DFT results

Calculations on La2Zr2O7 (Fd-3m) with r2SCAN shifted to the HSE06 gap yield an absorption threshold for vertical transitions at α = 10 μm⁻¹ of 6.40 eV, an α_dir(589 nm) of 0.00 per μm and an ideal solar conversion efficiency of a 0.5 micron thick PV cell without phonon-assisted absorption of 0.0 %. Calculations on Fr2YCuBr6 (Fm-3m) with r2SCAN+rVV10 shifted to the HSE06 gap yield an absorption threshold for vertical transitions at α = 10 μm⁻¹ of 4.46 eV, an α_dir(589 nm) of 0.00 per μm and an ideal solar conversion efficiency of a 0.5 micron thick PV cell without phonon-assisted absorption of 0.0 %. Calculations on Li6MnBr8 (Fm-3m) with r2SCAN+U shifted to the HSE06 gap yield an absorption threshold for vertical transitions at α = 10 μm⁻¹ of 6.40 eV, an α_dir(589 nm) of 0.00 per μm and an ideal solar conversion efficiency of a 0.5 micron thick PV cell without phonon-assisted absorption of 0.0 %. With r2SCAN+rVV10 shifted to the HSE06 gap, we obtain for RbK2BiSe3 (P2_13) an absorption threshold for vertical transitions at α = 10 μm⁻¹ of 3.06 eV, an α_dir(589 nm) of 0.00 per μm and an ideal solar conversion efficiency of a 0.5 micron thick PV cell without phonon-assisted absorption of 4.6 %. Calculations on RbK2CrH6 (Fm-3m) with r2SCAN shifted to the HSE06 gap yield an absorption threshold for vertical transitions at α = 10 μm⁻¹ of 5.93 eV, an α_dir(589 nm) of 0.00 per μm and an ideal solar conversion efficiency of a 0.5 micron thick PV cell without phonon-assisted absorption of 0.0 %. With r2SCAN+U shifted to the HSE06 gap, we obtain for K2ZnMnF6 (Fm-3m) an absorption threshold for vertical transitions at α = 10 μm⁻¹ of 7.11 eV, an α_dir(589 nm) of 0.00 per μm and an ideal solar conversion efficiency of a 0.5 micron thick PV cell without phonon-assisted absorption of 0.0 %. With r2SCAN shifted to the HSE06 gap, we obtain for Rb4SrNp3O12 (Im-3m) an absorption threshold for vertical transitions at α = 10 μm⁻¹ of 4.32 eV, an α_dir(589 nm) of 0.00 per μm and an ideal solar conversion efficiency of a 0.5 micron thick PV cell without phonon-assisted absorption of 0.0 %. With r2SCAN shifted to the HSE06 gap, we obtain for tychite (Na6Mg2(CO3)4(SO4)) an absorption threshold for vertical transitions at α = 10 μm⁻¹ of 8.63 eV, an α_dir(589 nm) of 0.00 per μm and an ideal solar conversion efficiency of a 0.5 micron thick PV cell without phonon-assisted absorption of 0.0 %. With r2SCAN shifted to the HSE06 gap, we obtain for Sr2HfSnO6 (Fm-3m) an absorption threshold for vertical transitions at α = 10 μm⁻¹ of 6.86 eV, an α_dir(589 nm) of 0.00 per μm and an ideal solar conversion efficiency of a 0.5 micron thick PV cell without phonon-assisted absorption of 0.0 %. Calculations on K6FeBr8 (I4/mmm) with r2SCAN+U+rVV10 shifted to the HSE06 gap yield an absorption threshold for vertical transitions at α = 10 μm⁻¹ of 5.07 eV, an α_dir(589 nm) of 0.00 per μm and an ideal solar conversion efficiency of a 0.5 micron thick PV cell without phonon-assisted absorption of 0.0 %. Calculations on Fr2PoCl6 (Fm-3m) with r2SCAN+rVV10 shifted to the HSE06 gap yield an absorption threshold for vertical transitions at α = 10 μm⁻¹ of 4.37 eV, an α_dir(589 nm) of 0.00 per μm and an ideal solar conversion efficiency of a 0.5 micron thick PV cell without phonon-assisted absorption of 0.0 %. With r2SCAN+rVV10 shifted to the HSE06 gap, we obtain for C42H24N4 (P-1) an absorption threshold for vertical transitions at α = 10 μm⁻¹ of 0.89 eV and an ideal solar conversion efficiency of a 0.5 micron thick PV cell without phonon-assisted absorption of 23.6 %.